Computed values

When Hg3ZnTe4 (P-4m2) (+1.2% biaxial strain in the (001) plane) is calculated with PET-OMAD-S (machine-learned potential), the energy relative to the unstrained cell is 1.203 meV/atom and the mean in-plane stress, positive in tension is 0.474 GPa. We ran MACE-MPA-0 (machine-learned potential) on Pb2SSe (P4/mmm) (+1% uniaxial strain along [001]) and found that its energy relative to the unstrained cell is 0.874 meV/atom and its uniaxial stress, positive in tension is 0.946 GPa.